DFT results

BLYP+D3 predicts that orthorhombic silver thioarsenate(100) in Pmn2_1 (11.6 Å thick) (remark: doubtful: it includes the strain energy of another functional's geometry) has a surface formation energy of 0.72 J m⁻².

LDA gives tetragonal NiPd2(100) in I4/mmm (6.8 Å thick) (remark: doubtful: it includes the strain energy of another functional's geometry) a surface formation energy of 2.30 J m⁻².

HSE06 predicts that Cd_V in D022 vanadium trialuminide (1 out of 9) has a D(E) averaged from about 0.4 eV below to about 0.4 eV above E_F of 0.177 states/eV per atom.

HSE06 predicts that Mn5Co2 in C2/c has a calculated VBM–CBM gap of 0.00 eV.

HSE06 predicts that F substituting for O in Rb2PdO2 in Immm (1 in 14) has a substitution energy E_sub of -0.93 eV.

r²SCAN predicts that a neutral O interstitial in AgAl in C2/m (24-atom cell) has a largest host-atom relaxation distance of 0.179 angstrom.

HSE06 predicts that rhombohedral Y3LaBa3O9 in R3 has a D_calc of 5.660 g/cc, a ⟨d_NN⟩ of 2.313 angstrom, a lattice parameter a of 6.111 angstrom, a lattice parameter c of 26.17 angstrom, an avg. distance from Y to its 6 NNs of 2.293 angstrom and an avg. distance from La to its 6 NNs of 2.419 angstrom.

r²SCAN gives cubic CuPdZrMg(110) in F-43m (11.3 Å thick) a work function φ of 3.75 eV.

r²SCAN gives rock-salt scandium arsenide(001) in Fm-3m (8.1 Å thick) a D(E) averaged from about 0.2 eV below to about 0.2 eV above E_F of 0.101 states/eV per atom.

PBEsol predicts that neutral Va_Pt (site 3 of 3) in tetragonal Ga3InPt4Y2 in P-4m2 (simulation box of 30 atoms) has a D(E) averaged from about 0.4 eV below to about 0.4 eV above E_F of 0.478 states/eV per atom.

PET-MAD-S 1.6 (machine-learned potential) gives orthorhombic GaIn4Te5 in Immm a modulus of rigidity (Hill average) of 17.48 GPa, a Hill-averaged Young's modulus of 45.70 GPa, an isotropic Poisson ratio (VRH) of 0.307, a longitudinal acoustic velocity (polycrystalline average) of 3.085 km/s, a transverse sound velocity v_t of the polycrystalline aggregate of 1.627 km/s and a θ_D from the mean sound velocity of 175.6 K.

r²SCAN predicts that neutral Si_i in monoclinic AgLa2Si in P2_1/m (simulation box of 32 atoms) has a D(E) averaged from about 0.4 eV below to about 0.4 eV above E_F of 0.825 states/eV per atom.

HSE06 gives orthorhombic Al3PtRhRu(010) in Amm2 (4.2 Å thick) (remark: doubtful: it includes the strain energy of another functional's geometry) a surface formation energy of 2.30 J m⁻².

MACE-MPA-0 (machine-learned potential) predicts that Pb substituting for Bi in PtPd4Bi in C2/m (1 in 6) has a substitution energy E_sub of 0.06 eV.

PBEsol+DMFT predicts that tetragonal Al8Co4Rh3Ir in P4/mmm has a calculated VBM–CBM gap of 0.00 eV.

HSE06 gives the (11-20) surface of Ga2AlBAs4 in R3m (3.9 Å film) an EA of 3.58 eV.